Computed values

Formula  Case  Theory  Remark  Result
Al-on-Ni substitutional defect at a CsCl-type NiAl asymmetric grain boundary (Σ27, 35.4°, (1 $\bar{4}$ 1)/($\bar{1}$1 $\bar{4}$ 5))  lowest arrangement found, 1.92 antisite atoms per nm²  PBEsol + Landauer transport  the same calculation in r2SCAN missed its lab check on pure metals' clean boundaries; includes any change in the boundary's own structure  excess specific resistance relative to the clean boundary -0.017 fΩ m²
asymmetric coincidence-site-lattice boundary Σ23 (5 $\bar{1}$4 3)/($\bar{5}$ $\bar{1}$3 6) in bcc Mo, misoriented by 40.5°, with interstitial C  site ranked 1 of 82 from the most stable by a learned potential, 0.66 solute atoms per nm²  PBEsol + Landauer transport  the same calculation in r2SCAN missed its lab check on pure metals' clean boundaries  excess specific resistance relative to the clean boundary 0.019 fΩ m²; area-normalized resistance 0.910 fΩ m²; average reflection probability R for electrons incident from the (5 $\bar{1}$4 3) grain 53.6 %; average reflection probability R for electrons incident from the ($\bar{5}$ $\bar{1}$3 6) grain 53.1 %; Landauer conductance divided by cross-sectional area 0.5861 ×10¹⁵ S/m²